Computed values

formula & space group & theory & K$_0$ [GPa] \\
\hline
monoclinic Co$_2$Ni$_2$SiGe & Pm & PET-OMat-S (machine-learned potential) & 191 \\